crystal; symmetry; case; method; remark; result
interstitial H in amorphous Sn-Zn oxide (Sn:Zn = 1:1); -; -; HISS; "a learned potential made the glass; not checked against measurements; only 5 of 18 sites gave a value; in r2SCAN it would probably ionise first at most sites; a larger cell would probably lower r2SCAN's barrier at some sites"; standard deviation over sites of the lowest single-hop barrier (charge -1, from H on metal to a hydroxyl) 0.25 eV
aqueous conversion of [Sc(SO4)2(H2O)4]⁻ (pentagonal bipyramidal, singlet, ligand bound by 3 sulfuryl O) to [Sc(SO4)2(H2O)4]⁻ (octahedral, singlet, ligand bound by 2 sulfuryl O); -; ligand, in any protonation state: sulfate; PBE0-D3(BJ)/SMD//B3LYP-D4 with no outer waters; not checked against measurements; standard Gibbs energy change at 25 °C -0.1 kJ/mol
cluster of 5 Pd atoms on α-cristobalite SiO₂(101) with 4.9 surface F per nm²; -; lowest form found, unreacted with the surface; r2SCAN+rVV10; this method missed its lab check; binding energy per atom against free atoms (positive if bound) 2.23 eV
pristine (0001) facet of α-phase Al₂O₃; -; "surface Al atom (bonded to 3 O, and to Cl of the adsorbate; 0.4 Å above the adsorbate-free surface's top heavy atom) beside reacted WOCl4 (split into Cl2OW (on Al and O) and 2 × Cl (on Al)), coverage 0.73 per nm²"; HSE06 ΔSCF on r2SCAN+rVV10 geometries; "its lab check passed, but had no case like this; other products may be lower"; core-level Al 2p3/2 binding-energy shift (relative to the substrate's own line) 0.46 eV
Si3≡Si• dangling bond near the SiO₂/Si(001) interface; -; 0.7 Å into the Si from interface 2, total charge +1, reaction: Si-H → bare Si + H on a nearby anion; DFT-HSE06; "one path at one site in one model; this method missed its lab check"; "energy of the transition state relative to the neutral passivated site alone and a hole at the valence edge of Si 2.36 eV; energy of the final state relative to the neutral passivated site alone and a hole at the valence edge of Si 1.96 eV"
(2×1)-reconstructed Si(100) surface with each dimer capped by one NH₂ and one H and all NH₂ on the same side of the row; -; band of the Si-N stretch of NH2 bonded to Hf and Si (one mode per cell) at the reacting site after the step N-H* + Hf(NEtMe)4 → N-Hf(NEtMe)3* + HNEtMe, 1.2 nm² cell; r2SCAN+rVV10; the product may have lower forms; "harmonic wavenumber 716 cm-1; harmonic wavenumber with D in place of H 703 cm-1"
RuSi (ruthenium monosilicide); #221; Sn impurity, rich limits set by the pure elements or spontaneous vacancies, ignoring other compounds; optB86b-vdW on r2SCAN geometries; the same calculation in r2SCAN missed its lab check; "equilibrium activation energy of diffusion by Si vacancies, from its most stable site (Ru-rich) 2.04 eV; equilibrium activation energy of diffusion by Si vacancies, from its most stable site (Si-rich) 2.64 eV"
zinc-blende ZnS; F-43m; S on Zn's site, net spin 0 μB at charge 0 and 1 μB at charge -1; DFT-HSE06; "the carrier changes its orbital on the way; one vibration describes it poorly; from an extrapolated curve; such barriers missed their lab check, and real ones can be far lower"; classical capture barrier from the configuration-coordinate curves (electron capture at charge 0) 0.00 eV
[Pt(C₂H₃N₃)(OH)₄(H₂O)]⁰(aq); -; "octahedral, singlet, ligand bound by 1 ring N, protonated at ring N; ligand, in any protonation state: 1,2,4-triazole"; ωB97M-V/SMD//B3LYP-D4 with no outer waters; -; "HOMO energy -9.593 eV; LUMO energy (may be a diffuse state) 0.461 eV; continuum solvation energy -186.2 kJ/mol; dipole moment 14.00 D"
bare, unpassivated (101̄0) AlN; -; C atom (bonded to 2 F and C) of intact adsorbed hexafluorobutadiene, coverage 1.08 per nm²; PBEsol ΔSCF on r2SCAN+rVV10 geometries; "not checked against measurements; at best metastable, as a reacted form is lower; less sure, as electrons probably drifted into a level that the hole pulls down"; core-level C 1s binding-energy shift (relative to C bonded to 2 F and C in gaseous C4F6) -1.41 eV
bare Co(0001) surface; -; "band of the symmetric Co-Cl stretch of Cl bonded to three Co (mixed with the motion of the slab's own bonds; one mode per cell) at the reacting site after the step MoOCl4 → MoOCl3* + Cl*, 0.8 nm² cell"; DFT-PBEsol; the product may have lower forms; mean length of the stretching bonds 2.276 Å
the gas-phase ligand exchange Hf(N(CH3)2)4 + SiH2Cl2 → Hf(N(CH3)2)3Cl + SiH2ClN(CH3)2; -; -; PBE0-D3(BJ)//ωB97X-D3(BJ); "not checked against measurements; a far lower saddle may exist"; transition-state enthalpy at 298 K (relative to the separated reactants, singlet path, step 2 of 2) -48.4 kJ/mol